First-principles data

Calculations on the (102) surface of BaLaAg2O4 [P4/mmm] with r2SCAN yield a surface energy of 0.6 J/m2.
Calculations on a (001) slab of orthorhombic Fe₂Pd [Immm] with r2SCAN yield a surface energy of 2.0 J/m2.